Simulation summary

| Compound | Space group | System | expt. | Method | Result |
|---|---|---|---|---|---|
| Mo3 Re7 | P3m1 | at 7.5 GPa | - | GGA-PBEsol | a-axis length 2.734 Å; c-axis length 22.49 Å; mass per unit volume 18.15 g/cc; avg. NN distance r_NN 2.703 Å; smallest first-neighbour distance of molybdenum 2.734 Å; longest Mo–X distance (X = first-shell neighbor) 2.862 Å |
| Al2B3N5 | R3m | -1.5% uniaxial strain along [0001] | - | GGA-PBEsol | a-axis length 2.790 Å; c-axis length 33.79 Å; mass per unit volume 3.422 g/cc; avg. NN distance r_NN 1.611 Å; smallest first-neighbour distance of boron 1.506 Å; longest B–X distance (X = first-shell neighbor) 1.692 Å |
| Co1 Ni1 Pt2 Si4 | Pm | -2% biaxial strain in the (010) plane | - | r²SCAN | a-axis length 5.172 Å; b lattice parameter 3.543 Å; c-axis length 5.746 Å; mass per unit volume 9.782 g/cc; avg. NN distance r_NN 2.310 Å; smallest first-neighbour distance of platinum 2.413 Å |
| rock-salt ZnO | Fm-3m | -1% biaxial strain in the (111) plane | ZnO (rocksalt, Fm-3m): a = 4.275 Å (high-pressure phase, X-ray diffraction); unstrained ZnO (rock salt, Fm-3m): density = 6.91 g/cm³ | GGA-PBE | a-axis length 4.321 Å; mass per unit volume 6.700 g/cc; avg. NN distance r_NN 2.161 Å; smallest first-neighbour distance of oxygen 2.161 Å; longest O–X distance (X = first-shell neighbor) 2.161 Å; lattice strain Δd/d_0 of the (111) planes 0.813 % |
| Mg1 O2 Sn1 | Pm | - | - | rev-vdW-DF2 | a-axis length 5.444 Å; b lattice parameter 3.312 Å; c-axis length 7.057 Å; mass per unit volume 4.569 g/cc; avg. NN distance r_NN 1.998 Å; interaxial angle β in the conventional cell 91.21 deg |
| Mn1 O4 Si1 Sr1 | P2_12_12_1 | - | - | PBE+U | a-axis length 5.736 Å; b lattice parameter 6.445 Å; c-axis length 10.73 Å |
| B2 Co1 Ta2 | P4/mbm | - | - | GGA-PBE | a-axis length 5.788 Å; c-axis length 3.357 Å |
| Pb3 S2 Se1 | P-3m1 | -0.8% biaxial strain in the (0001) plane | - | DFT-LDA | a-axis length 4.150 Å; c-axis length 10.34 Å; mass per unit volume 8.235 g/cc; avg. NN distance r_NN 2.938 Å; smallest first-neighbour distance of sulfur 2.925 Å; longest S–X distance (X = first-shell neighbor) 2.926 Å |
| Al2 Ba1 Hf1 O6 | P4/mmm | - | - | GGA-PBE | a-axis length 3.771 Å; c-axis length 7.519 Å; mass per unit volume 7.234 g/cc; avg. NN distance r_NN 2.011 Å |
| C3 Nb2 Ta1 | Immm | -2% biaxial strain in the (001) plane | - | DFT-LDA | a-axis length 3.065 Å; b lattice parameter 4.333 Å; c-axis length 9.512 Å; mass per unit volume 10.59 g/cc; avg. NN distance r_NN 2.167 Å; smallest first-neighbour distance of tantalum 2.167 Å |
| Hf2 Nb1 O8 Zr1 | Pmm2 | +2% biaxial strain in the (001) plane | - | GGA-PBEsol | a-axis length 3.627 Å; b lattice parameter 3.627 Å; c-axis length 10.11 Å; mass per unit volume 8.356 g/cc; avg. NN distance r_NN 2.077 Å; smallest first-neighbour distance of oxygen 2.058 Å |
| Fe2 Ta1 Ti1 | Fm-3m | - | - | GGA-PBEsol | a-axis length 5.946 Å; mass per unit volume 10.76 g/cc; avg. NN distance r_NN 2.575 Å |